Simulation summary

1. Hg3MoTe2 (P-6m2): r2SCAN meta-GGA shear modulus 12 GPa, Young's modulus 30 GPa